Calculations on AgY$_2$ (space group #123) (cell parameters taken from MgY$_2$) with WC yield a calculated band-gap energy of 0.00 eV.

Calculations on CdPbS$_3$Sn (space group #156) (+1.5% equibiaxial strain in (0001), other strain components zero) with DFT-HSE06 yield a calculated band-gap energy of 1.02 eV.

With DFT-HSE06, we obtain for Ni$_3$O$_4$ (space group #65) (remark: not the ground state; doubtful: it relaxed to a cell whose proportions differ from the given one's by over 8%) a calculated band-gap energy of 0.00 eV.

With HSE12s, we obtain for ordered Hf$_{0.5}$Zr$_{0.5}$AgCuAl (space group #115) (cell parameters taken from HfZrPd$_2$Cu$_2$Al$_2$) a calculated band-gap energy of 0.00 eV.

Calculations on Mg6Pd2Cu (space group P-3m1) with DFT-HSE06 yield a calculated band-gap energy of 0.00 eV.

With DFT-HSE06, we obtain for Nb$_3$Ta$_4$Ti (space group #123) a calculated band-gap energy of 0.00 eV.

Calculations on ordered Rb$_{0.5}$K$_{0.5}$SnSb (space group #99) with DFT-PBEsol yield a calculated band-gap energy of 0.00 eV.

Calculations on TaAu (space group P4/nmm) (-2.4% uniaxial strain along [100]) with DFT-HSE06 yield a calculated band-gap energy of 0.00 eV.

Calculations on Al$_2$Nb$_2$Ti (space group #127) (cell parameters taken from TiMo$_2$Al$_2$) with DFT-HSE06 yield a calculated band-gap energy of 0.00 eV.

Calculations on ordered Mg$_{0.75}$Zn$_{0.25}$O (space group #65) (at p = 4 GPa) with MS-B86bl yield a calculated band-gap energy of 3.69 eV.

With DFT-HSE06, we obtain for Al$_2$AuNb (space group #123) (+2% biaxial strain parallel to (100)) a calculated band-gap energy of 0.00 eV.

When Mg2GeO4 (spinel, Fd-3m) is measured, the optical gap is 5.1 eV (film, spectroscopic ellipsometry). With mBJ, we obtain for Mg2GeO4 (space group Fd-3m) a calculated band-gap energy of 5.57 eV.

Calculations on Pd8Ga (space group I4/mmm) with optB88-vdW yield a calculated band-gap energy of 0.00 eV.

With HISS, we obtain for Co$_3$Mn$_4$Ni (space group #123) a calculated band-gap energy of 0.00 eV.

With HSE03, we obtain for Cu$_4$P$_3$Rb (space group #166) a calculated band-gap energy of 0.00 eV.

When unstrained GeO4Zn2 (R-3) is measured, the band gap is 4.68 eV. Calculations on GeO$_4$Zn$_2$ (space group #74) (cell parameters taken from Zn$_2$SiO$_4$) with DFT-HSE06 yield a calculated band-gap energy of 3.21 eV.